Simulation summary

Calculations on the gas-phase dissociative electron attachment e⁻ + SiH2(NEt2) → SiH(NEt2)⁻ + H with PBE0-D3(BJ)//ωB97X-D3(BJ) (remark: not checked against measurements) yield a thermochemical threshold energy at 0 K of 2.01 eV.
With PBE0-D3(BJ)//ωB97X-D3(BJ), we obtain for dissociative electron attachment to gas-phase TaCl<sub>5</sub>(C<sub>2</sub>H<sub>4</sub>) yielding TaCl<sub>4</sub>(C<sub>2</sub>H<sub>4</sub>)⁻ + Cl (remark: not checked against measurements) a thermochemical threshold energy at 0 K of 0.26 eV.
Calculations on the dissociative attachment process e + NiHBr → H⁻ + NiBr in the gas phase with CCSD(T)//ωB97X-D3(BJ) (remark: not checked against measurements) yield a thermochemical threshold energy at 0 K of 1.59 eV.
Calculations on the gas-phase dissociative electron attachment e⁻ + GeMe3(acac) → GeMe3⁻ + acac (acac: acetylacetonato) with B2GP-PLYP-D3(BJ)//ωB97X-D3(BJ) (remark: not checked against measurements) yield a thermochemical threshold energy at 0 K of 2.33 eV.
With r2SCAN-D4//ωB97X-D3(BJ), we obtain for the gas-phase dissociative electron attachment e⁻ + NF2Cl → NF2 + Cl⁻ (remark: not checked against measurements) a thermochemical threshold energy at 0 K of -2.13 eV.
Calculations on the gas-phase dissociative ionization e⁻ + n-C4H10 → nPr⁺ (rearranged) + CH3 + 2 e⁻ (parent molecule: butane) with PBE0-D3(BJ)//ωB97X-D3(BJ) yield a thermochemical threshold energy at 0 K of 10.86 eV.
With ωB97M-V//ωB97X-D3(BJ), we obtain for dissociative electron attachment to gas-phase OsO<sub>2</sub> yielding OsO⁻ + O (remark: not checked against measurements) a thermochemical threshold energy at 0 K of 4.21 eV.
Calculations on the gas-phase dissociative electron attachment e⁻ + TiCpF3 → TiCpF2⁻ + F with B2GP-PLYP-D3(BJ)//ωB97X-D3(BJ) (remark: not checked against measurements; a ground state's spin is unsure) yield a thermochemical threshold energy at 0 K of 4.89 eV.
Calculations on the gas-phase dissociative ionization e⁻ + Fe(C4H6)(CO)2 → Fe(CO)2⁺ + 1,3-C4H6 + 2 e⁻ (ligand: butadiene) with r2SCAN-D4//ωB97X-D3(BJ) (remark: not checked against measurements; a ground state's spin is unsure) yield a thermochemical threshold energy at 0 K of 9.27 eV.
Calculations on the gas-phase ion-pair formation e⁻ + 4-NCC6H4NH2 → C7H4N⁺ (SMILES N#Cc1cc[c]cc1) + NH2⁻ + e⁻ (parent molecule: 4-aminobenzonitrile) with ωB97M-V//ωB97X-D3(BJ) (remark: not checked against measurements) yield a thermochemical threshold energy at 0 K of 12.64 eV.
Calculations on the gas-phase dissociative ionization e⁻ + Si(NMe2) → Si + NMe2⁺ + 2 e⁻ with B2GP-PLYP-D3(BJ)//ωB97X-D3(BJ) (remark: not checked against measurements; a ground state's spin is unsure; the ion is taken intact, though it has a lower isomer) yield a thermochemical threshold energy at 0 K of 12.75 eV.
Calculations on the gas-phase ion-pair formation e⁻ + PH2Me → PH2⁻ + CH3⁺ + e⁻ with CCSD(T)//ωB97X-D3(BJ) (remark: not checked against measurements) yield a thermochemical threshold energy at 0 K of 11.57 eV.
Calculations on the RuO<sub>2</sub>I⁺ + I + 2e⁻ channel in electron ionization of gaseous RuO<sub>2</sub>I<sub>2</sub> with ωB97M-V//ωB97X-D3(BJ) (remark: not checked against measurements; includes a large, rough spin-orbit shift; a ground state's spin is unsure) yield a thermochemical threshold energy at 0 K of 11.25 eV.
Calculations on the gas-phase dissociative electron attachment e⁻ + CF2CFCF2 → CF2=C=CF2⁻ + F (parent molecule: pentafluoroallyl radical) with ωB97M-V//ωB97X-D3(BJ) (remark: not checked against measurements) yield a thermochemical threshold energy at 0 K of 2.16 eV.
With PBE0-D3(BJ)//ωB97X-D3(BJ), we obtain for the gas-phase dissociative ionization e⁻ + GeBrI → GeI⁺ + Br + 2 e⁻ (remark: not checked against measurements) a thermochemical threshold energy at 0 K of 10.64 eV.
Calculations on the gas-phase dissociative ionization e⁻ + ReO2Me → ReO2 + CH3⁺ + 2 e⁻ with CCSD(T)//ωB97X-D3(BJ) (remark: not checked against measurements; some of this molecule's thresholds have a large triples correction) yield a thermochemical threshold energy at 0 K of 13.19 eV.
With B2GP-PLYP-D3(BJ)//ωB97X-D3(BJ), we obtain for the BCl<sub>3</sub>⁻ + H<sub>2</sub>O channel of dissociative attachment to BCl<sub>3</sub>(OH<sub>2</sub>) in the gas phase (remark: not checked against measurements) a thermochemical threshold energy at 0 K of -0.30 eV.
With PBE0-D3(BJ)//ωB97X-D3(BJ), we obtain for dissociative electron attachment to gas-phase ReOF<sub>2</sub> yielding ReOF⁻ + F (remark: not checked against measurements) a thermochemical threshold energy at 0 K of 3.25 eV.
With PBE0-D3(BJ)//ωB97X-D3(BJ), we obtain for the gas-phase dissociative ionization e⁻ + Ni(EtCp)2 → Ni(EtCp) + EtCp⁺ + 2 e⁻ (remark: not checked against measurements; a ground state's spin is unsure) a thermochemical threshold energy at 0 K of 11.34 eV.
With r2SCAN-D4//ωB97X-D3(BJ), we obtain for the gas-phase dissociative ionization e⁻ + InMe2(OH) → InMe2 + OH⁺ + 2 e⁻ (remark: not checked against measurements) a thermochemical threshold energy at 0 K of 16.84 eV.
With ωB97M-V//ωB97X-D3(BJ), we obtain for dissociative electron attachment to gas-phase ReOCl<sub>3</sub> yielding ReCl<sub>3</sub>⁻ + O (remark: not checked against measurements; a ground state's spin is unsure) a thermochemical threshold energy at 0 K of 3.64 eV.
Calculations on the gas-phase ion-pair formation e⁻ + (CH2SiH3)2 → CH2SiH3⁺ (rearranged) + CH2SiH3⁻ + e⁻ (parent molecule: 1,4-disilabutane) with CCSD(T)//ωB97X-D3(BJ) (remark: not checked against measurements) yield a thermochemical threshold energy at 0 K of 9.49 eV.
With B2GP-PLYP-D3(BJ)//ωB97X-D3(BJ), we obtain for the gas-phase dissociative electron attachment e⁻ + Hnacnac → CH3NHCCHC(CH3)NCH3 + CH3⁻ (parent molecule: N,N'-dimethyl-2,4-pentanediimine (enamine)) (remark: not checked against measurements) a thermochemical threshold energy at 0 K of 4.28 eV.
Calculations on electron-impact ion-pair formation from gas-phase AlCl(NiPr2) giving Al(NiPr2)⁺ and Cl⁻ with r2SCAN-D4//ωB97X-D3(BJ) (remark: not checked against measurements) yield a thermochemical threshold energy at 0 K of 7.17 eV.